Simulation summary

Compound	Space group	Case	Theory	Remark	Density of states within about 0.2 eV of the Fermi level [states/eV per atom]
Sr3Ca3Au2Hg2	Amm2, no. 38	+2% (001) biaxial strain	GGA-PBEsol	doubtful	0.580